According to r²SCAN+rVV10, KFeO4Te (P3, No. 143) has a density of 4.59 g/cm³, an energy above competing phases of 126 meV/atom and a cohesive energy of 4.30 eV/atom. According to PBE, CuAgS (Pnma, No. 62) has a density of 6.05 g/cm³, an energy above competing phases of 23 meV/atom and a cohesive energy of 3.15 eV/atom. Experimentally, CuAgS (stromeyerite, Cmcm) has a density of 6.26 g/cm³ (calculated from X-ray cell). At the r²SCAN+rVV10 level, KNbAs2O8 (Pnma, No. 62) shows a density of 3.92 g/cm³, an energy above competing phases of 13 meV/atom and a cohesive energy of 5.01 eV/atom. According to r2SCAN, Pd4BiTe3 (P-6m2, No. 187) has a density of 9.62 g/cm³, an energy above competing phases of 26 meV/atom, a cohesive energy of 3.54 eV/atom and a states at Fermi level of 0.38 per eV per atom. According to r²SCAN+rVV10, AuBi2O2I3 (Cmme, No. 67) has a density of 8.16 g/cm³, an energy above competing phases of 10 meV/atom and a cohesive energy of 3.19 eV/atom. According to r²SCAN+U, Fe3Li2F8 (P-1, No. 2) has a density of 3.82 g/cm³ and an energy above competing phases of 29 meV/atom. At the PBE level, alpha-AlF3 shows a density of 2.99 g/cm³, an energy above competing phases of -3521 meV/atom and a cohesive energy of 5.25 eV/atom. As measured, it has a density of 3.1 g/cm³ (trigonal) and a cohesive energy of 2067.5 kJ/mol (298 K, enthalpy of atomisation at 298.15 K). At the r²SCAN+rVV10 level, SnCdLi5Sb (R3m, No. 160) shows a density of 4.37 g/cm³ and a cohesive energy of 2.48 eV/atom. According to r²SCAN+U, FeZnO3 (R3, No. 146) has a density of 5.63 g/cm³ and an energy above competing phases of 107 meV/atom. According to r2SCAN, AuGaSn (P4/nmm) has a density of 9.69 g/cm³, an energy above competing phases of 51 meV/atom, a cohesive energy of 3.29 eV/atom and a states at Fermi level of 0.33 per eV per atom. At the PBE level, Os2W2Ti2Si3 (Ima2, No. 46) shows a density of 11.78 g/cm³, an energy above competing phases of 65 meV/atom, a cohesive energy of 6.94 eV/atom and a states at Fermi level of 0.47 per eV per atom. According to r2SCAN, Mn2NaP2 (P-3m1, No. 164) has a density of 3.37 g/cm³, an energy above competing phases of 59 meV/atom, a cohesive energy of 3.45 eV/atom and a states at Fermi level of 0.27 per eV per atom. According to r²SCAN+rVV10, HgPbCs2Cl6 (C2/m, No. 12) has a density of 4.77 g/cm³, an energy above competing phases of 28 meV/atom and a cohesive energy of 2.97 eV/atom. According to r²SCAN+rVV10, SnGaNi6 (P-6m2, No. 187) has a density of 9.59 g/cm³, a cohesive energy of 4.69 eV/atom and a states at Fermi level of 0.78 per eV per atom. At the r2SCAN level, RbCu4SeS3 (P-6m2) shows a density of 4.91 g/cm³, an energy above competing phases of 89 meV/atom, a cohesive energy of 3.50 eV/atom and a states at Fermi level of 0.27 per eV per atom. According to r2SCAN, NaLiCu2O4 (Cm) has a density of 4.10 g/cm³ and a cohesive energy of 3.90 eV/atom.